Calculated properties

* As1 Ga1 In3 Sb3 (space group No. 160), (11-20)-oriented surface, 11.2-Å-thick slab: r2SCAN+D3(BJ) electron affinity (EA) 4.1 eV
* magnesium carbodiimide, (11-20) thin film, approximately 8 Å thick, with Ba on the outermost Mg sites: EV93 electron affinity (EA) 1.2 eV
* Br1 H1 In1 (space group No. 12), (010)-oriented surface, 13.1-Å-thick slab: HSE06 electron affinity (EA) 2.9 eV
* Cd1 Ge2 O6 Sn1 (space group No. 15), (001)-oriented surface, 5.3-Å-thick slab: SG4 electron affinity (EA) 3.8 eV